DFT results

* YScO3 (space group R-3, no. 148), neutral F at an interstitial site, 40 atoms per supercell: rMS-RPBEl net spin moment of the cell 1 μB, largest spin moment on one atom 0.608 μB
* Co3CuAl2 (space group P4mm, no. 99), (110) facet, t_film = 7.9 Å: DFT-r2SCAN mean distance to the nearest neighbour 2.431 Å, distance between the film's outermost nuclei 6.371 Å, shortest distance between two atoms 2.346 Å
* LiScPdGe (space group F-43m, no. 216), (110) facet, t_film = 4.4 Å: TPSS work function 3.0 eV
* CaMg14Zr (space group P4/mmm, no. 123), neutral Mg vacancy defect (site 1 of 5), 32-atom cell, chemical potentials of the pure elements: DFT-PBEsol formation energy 1.0 eV
* PtNiCu6 (space group C2/m, no. 12), neutral Pt on the Cu site (next to 8 Cu, 1 Ni and 3 Pt), 32 atoms per supercell: DFT-HSE06 density of states within about 0.4 eV of the Fermi level 0.284 states/eV per atom
* Na2SrSnI6 (space group R3, no. 146), neutral Sr vacancy defect, 40 atoms per supercell: BEEF-vdW calculated widest gap near the Fermi level 2.644 eV, calculated gap between filled and empty levels 0.000 eV
* Zn2OS (space group I-42d, no. 122), (110) facet, t_film = 8.7 Å: r2SCAN+rVV10 electron affinity 4.1 eV
* PdIn6 (space group P4/mmm), neutral In interstitial, 28-atom cell: DFT-r2SCAN density of states within about 0.4 eV of the Fermi level 0.426 states/eV per atom
* WIr3Co2, (110) film, ~8 Å thick, indexed on the ordered crystal's axes, outermost Co replaced by Cu: DFT-r2SCAN (remark: doubtful) work function 4.8 eV
* Y5Ag2In (space group I4/mcm, no. 140), Mg dopant on an In site, on 1 of 4 sublattice sites: DFT-HSE06 density of states within about 0.4 eV of the Fermi level 0.928 states/eV per atom
* Ir2MnTe6, (010) film, approximately 8 Å thick, indexed in the unit cell of the ordered structure: DFT-PBEsol lattice constant a 5.339 Å, lattice constant b 19.76 Å, mean distance to the nearest neighbour 2.535 Å, height between the outermost atoms 6.169 Å
* La3Ta2N6 (space group I4/mmm, no. 139), (101) facet, t_film = 4.0 Å: DFT-r2SCAN work function 2.5 eV